Computed values

RbLaCr2O8 (P4/nnc, #126) was studied in r²SCAN, where its conduction-band density-of-states effective mass equals 2.0 m₀, its electron effective density of states (Nc) at 300 K equals 6.9e+19 cm⁻³, its energy offset of the second conduction band from the first equals 0.13 eV, its hole mass equals 3.2 m₀, its hole DOS effective mass equals 5.2 m₀ and its NV (300 K) equals 3e+20 cm⁻³. CaGdCuSeS2 (Cmcm) was studied in r²SCAN, where its hole effective mass along a equals 0.62 m₀, its effective mass of holes in the c direction equals 1.2 m₀ and its hole effective mass along the b axis equals 12 m₀.